Formula, Case, Functional, Remark, Result
clean monoclinic HfO₂(001) substrate after C₂H₆ adsorption, "adsorbed without dissociation, 0.95/nm²", HSE06-D3//r²SCAN+rVV10, "the surface is metastable, as it has a lower form", adsorbate binding energy Eb (more negative = stronger binding) -0.39 eV
TiN(001)/a-SiO₂/TiN(001) (+1.7 O/nm²), O atom (bonded to 1 Si at 1.61 Å and 1 Ti at 1.96 Å with an angle of 130°; 2.4 Å from the defect's centre; 2.0 Å into the amorphous SiO2 from the electrode's outer plane) at an O vacancy (2.0 Å into the amorphous SiO2 from the electrode's outer plane) in a stack, PBEsol ΔSCF on r²SCAN geometries, atoms' shifts narrowly missed their lab check; one small model of the interface; the shift's zero is unsure by a few tenths of an eV, "ΔBE(O 1s) vs. the defect-free a-SiO₂ average at 3–5.5 Å from the metal -2.07 eV; O 1s ΔBE, initial-state part (ref. mean line 3–5.5 Å from the metal in defect-free a-SiO₂) -0.60 eV; total minus initial-state O 1s binding-energy shift, both referenced to the average 3–5.5 Å from the metal in amorphous SiO₂ without the defect -1.47 eV"
polar orthorhombic ZrO₂ (space group Pca2_1) with 3.12% of the cations replaced by La and 1.56% of the anions replaced by H, "stress-free, single Zr₃₁LaO₆₃H special quasirandom structure, collective polarization reversal through the Pbcm intermediate with oxygen crossing the cation planes", r²SCAN+rVV10, -, volume per cation at the transition state 33.39 Å³; calculated bandgap (at the transition state) 4.4 eV
the reaction Hf(NH3)F2* → Hf(NH2)F2* + H* on Hf/N-terminated HfN(100), -, r²SCAN+rVV10//rev-vdW-DF2, this method puts whole depositions too far uphill, ΔE_rxn (species adsorbed separately) -1.25 eV